GGA-PBEsol run on Ga₆AlInAs₇Sb in Cm, no. 8 (remark: doubtful: the gap is so narrow that the bands may be inverted) finished: hole mass (harmonic mean over directions) = 0.064 m_e
r²SCAN run on GaAl3P2Sb2 in Cm finished: hole mass (harmonic mean over directions) = 0.208 m_e, shear modulus (Hill average) = 40.94 GPa, Young's modulus (Hill average) = 102.4 GPa, Poisson's ratio (Hill average) = 0.251, Vickers hardness (empirical estimate) = 6.182 GPa, longitudinal speed of sound in a polycrystal = 5.657 km/s
LDA run on Al₃PAs₂ in C2, no. 5 finished: hole mass (harmonic mean over directions) = 0.263 m_e
GAM run on LaAt₃ in Cmcm, no. 63 finished: hole mass (harmonic mean over directions) = 0.404 m_e
LDA run on BaSbAsO6 in P312 (remark: doubtful) finished: hole mass (harmonic mean over directions) = 3.734 m_e
r²SCAN run on K2InGaS4 in Pc finished: hole mass (harmonic mean over directions) = 1.127 m_e, energy of mixing from KInS2 and KGaS2 in the Pna21 structure = 1.278 meV/atom
LDA+U run on Mn₂GeI₆ in P-31m, no. 162 (remark: not the ground state) finished: hole mass (harmonic mean over directions) = 1.515 m_e, largest spin moment on one atom = 4.540 μB
r²SCAN+D3(BJ) run on ZrTeSe₄ in P2/m, no. 10 (remark: doubtful) finished: hole mass (harmonic mean over directions) = 0.159 m_e